Computed values

## Ag4Tl4S6TeSe (#1)
MS1 results
remark: doubtful: it includes the strain energy of another functional's geometry
ΔEf: -0.12 eV/atom

## magnesium molybdenum selenide MgMoSe4 (#13)
r²SCAN results
ΔEf: -0.56 eV/atom

## beta′-MoO3
r²SCAN results
ΔEf: -2.07 eV/atom
measured: MoO3 (molybdite, Pnma): formation enthalpy = -745.2 kJ/mol (298 K)

## Sn2SSe3 (R-3m), sheet, 1 layer
r2SCAN+D3(BJ) results
ΔEf: -0.40 eV/atom

## Mo2SSe2Te (#8)
PBEsol results
remark: doubtful: it includes the strain energy of another functional's geometry
ΔEf: -0.67 eV/atom

## tantalum selenide TaSe4 (#124)
MACE-MPA-0 (machine-learned potential) results
ΔEf: -0.52 eV/atom

## CrAsSe (#198)
r²SCAN results
ΔEf: -0.52 eV/atom

## Sn4SO7 (#146)
SevenNet-0 (machine-learned potential) results
ΔEf: -1.28 eV/atom

## MgHgSe2 (Cm)
PBEsol results
ΔEf: -0.69 eV/atom

## magnesium scandium boride MgSc2B6 (#191)
WC results
remark: doubtful: it includes the strain energy of another functional's geometry
ΔEf: -0.69 eV/atom

## Au2As2SeS (Pc)
SevenNet-l3i5 (machine-learned potential) results
remark: doubtful: it includes the strain energy of another functional's geometry
ΔEf: -0.03 eV/atom

## Ag2In intermetallic (#63)
HSE06 results
remark: doubtful: it includes the strain energy of another functional's geometry
ΔEf: -0.07 eV/atom

## Hf3ZrS4Te4 (#6)
rev-vdW-DF2 results
ΔEf: -1.27 eV/atom

## zirconium tungsten molybdenum nitride ZrWMoN2 (#9)
r2SCAN+SOC results
remark: doubtful: it includes the strain energy of another functional's geometry
ΔEf: -0.72 eV/atom

## BeCd3Te2Se2 (#35)
PBEsol results
ΔEf: -0.45 eV/atom

## Mg2GaAl2InO8 (#8)
BEEF-vdW results
remark: doubtful: it includes the strain energy of another functional's geometry
ΔEf: -2.48 eV/atom

## Sn2Ge3S2Se3 (#8)
PBEsol+SOC results
remark: doubtful: it includes the strain energy of another functional's geometry
ΔEf: -0.33 eV/atom

## Zr3Mn3Ir3SiGe2 (#44)
HSE06 results
ΔEf: -0.32 eV/atom

## scandium hafnium platinum silicide ScHfPt4Si2 (#38)
PBEsol results
ΔEf: -1.14 eV/atom

## TiNbNi2Zn2 (P-3m1)
PET-OMat-S (machine-learned potential) results
ΔEf: -0.27 eV/atom

## TaMn4Cr intermetallic (#38)
PBEsol results
ΔEf: 0.01 eV/atom

## Ta2BP (#194)
PET-OMAD-S (machine-learned potential) results
ΔEf: -0.88 eV/atom

## HfFe5 (F-43m)
r²SCAN results
ΔEf: -0.13 eV/atom

## Sn2Ge6Se6TeS (#44)
BEEF-vdW results
ΔEf: -0.25 eV/atom

## K2Cu2Si3C (#107)
rVV10 results
remark: doubtful: it includes the strain energy of another functional's geometry
ΔEf: 0.58 eV/atom

## Mo2TaNb3Al2C6 (#6)
BEEF-vdW results
remark: doubtful: it includes the strain energy of another functional's geometry
ΔEf: -0.22 eV/atom

## Y4SnSiS2 (I-4m2)
r²SCAN results
ΔEf: -1.58 eV/atom

## NbAu2 (P6/mmm)
r²SCAN results
ΔEf: -0.17 eV/atom

## Hf2Se3Te (#6), 2D form, 1 layer thick
mBEEF results
remark: doubtful: it includes the strain energy of another functional's geometry
ΔEf: -1.26 eV/atom

## cesium iodide CsI2 (#12)
r2SCAN+D3(BJ)-ATM+SOC results
ΔEf: -1.44 eV/atom

## Ca6Zn5Ga intermetallic (#65)
SG4 results
remark: doubtful: it includes the strain energy of another functional's geometry
ΔEf: -0.21 eV/atom

## cobalt iridium germanide Co7IrGe8 (#146)
PBEsol results
ΔEf: -0.29 eV/atom